{"compound": "Cu2BeGeTe4", "space_group": "I-4", "method": "AMSET without the carriers' screening of phonons (r2SCAN's bands fitted to HSE06's, with spin-orbit coupling)", "mobility with 10¹⁹ electrons per cm³ at 300 K by AMSET [cm²/(V s)]": 315}